DFT results

compound, case, method, remark, maximum Hirshfeld spin population on a single Cl atom, Hirshfeld spin population on the NEtMe ligand
gaseous NbCl4(NEtMe)⁺, "doublet, cation of: tetrachloro(ethylmethylamido)niobium", ωB97X-D3(BJ), the ion is at best metastable, 0.06, 0.90